Computed values

When a single vacancy (Va_Cu) in Cu [Fm-3m, cubic] (larger 256-site supercell) is calculated with PBEsol (remark: the same calculation in r2SCAN missed its lab check on diffusion in compounds, but not in pure metals), the energy of formation is 1.26 eV.
We ran HSE06 (partly with r2SCAN force constants) + T-matrix and Boltzmann transport on Be on In's site in zinc-blende InAs [F-43m] (charge -1, no free-carrier scattering, 1e20 defects/cm³) (remark: the same calculation in r2SCAN missed its lab check on dopants that give free carriers; the defect's scattering is probably a little low) and found that its average rate of phonon scattering by defects at 0.5 THz is 0.067 ns⁻¹, its average rate of phonon scattering by defects at 1 THz is 1.6 ns⁻¹, its average rate of phonon scattering by defects at 1.5 THz is 17 ns⁻¹ and its average rate of phonon scattering by defects at 2 THz is 64 ns⁻¹.
We ran LAK on SrPd2Ge2 [I4/mmm] (r2SCAN structure) and found that its resistivity–mean free path product for transport along a, constant-λ approximation is 10.9 ×10⁻¹⁶ Ω m², its c-axis ρ₀λ figure of merit in the constant-mean-free-path approximation is 11.9 ×10⁻¹⁶ Ω m² and its ρλ product (constant mean free path, from the direction-averaged conductivity) is 11.2 ×10⁻¹⁶ Ω m².
We ran RPBE on r2SCAN geometries on the recoil ejection of N from the surface of adsorbate-free AlN(10-10) (kick 25° from the outward normal at a random open azimuth to the N atom, which has 3 N-Al bonds to the surface and is outermost, 0.93 nm² cell at 0 K) (remark: not checked against measurements) and found that its energy required to fully detach neutral N without re-optimisation of any atomic positions is 8.42 eV.
We ran RPBE//r2SCAN+rVV10 on the reaction In-O-H* + HfCl4 → In-O-HfCl3* + HCl (next cycle's ligand exchange; following O-H* + InMe3 → O-InMe2* + CH4 and then O-InMe2* + H2O → O-InMe(OH)* + CH4 and then O-InMe(OH)* + H2O → O-In(OH)2* + CH4; the grafted In is bonded to one O and one OH of the surface) on α-cristobalite SiO2(101) with 4.9 single silanols per nm² (1.63 nm² cell) (remark: not checked against measurements) and found that its pre-reaction adsorption energy, negative when bound is -0.69 eV, its E(separated products) − E(separated reactants) is 0.21 eV, its best-site reaction energy including product desorption, from separated reactants to separated products (best of the sites found) is 0.23 eV, its energy of the adsorbed products relative to the separated reactants, before desorption is 0.43 eV and its energy cost of desorbing the gaseous product from the surface is -0.22 eV.
We ran r2SCAN on vacancy-mediated migration of Mg in Al3Sc [Pm-3m, cubic] (substituting for Al, as a complex with a vacant Al site) (remark: not checked against measurements) and found that its E_b(solute–vacancy), with E_b > 0 for attraction is -0.05 eV.
When the gas-phase dissociative ionization e⁻ + IrMeF3 → IrF3 + CH3⁺ + 2 e⁻ is calculated with CCSD(T)//ωB97X-D3(BJ) (remark: not checked against measurements; a ground state's spin is unsure), the thermochemical reaction threshold ΔE(0 K) is 11.92 eV.
When the aqueous Si-N bond-breaking etch reaction between two HF molecules and the Si(NHSiH3)2(OH)-NHSiH3 cluster model of SiN_x (3 additional explicit water molecules, 1 M preassociated etchant, associative pathway) is calculated with ωB97M-V/SMD//B3LYP-D4 (remark: this method missed its lab check), the electronic energy change on forming the reactant complex from the isolated reactants is -45.1 kJ mol⁻¹, the ΔE_el(separated reactants → TS1, Si–F formation + H transfer) is -30.5 kJ mol⁻¹, the electronic energy of the adduct intermediate relative to the separated reactants is -82.8 kJ mol⁻¹, the electronic energy ΔE of the second TS (rupture of the Si–N bond) measured from the separated reactants is -72.1 kJ mol⁻¹ and the electronic energy change from the isolated reactants to the product complex is -136.6 kJ mol⁻¹.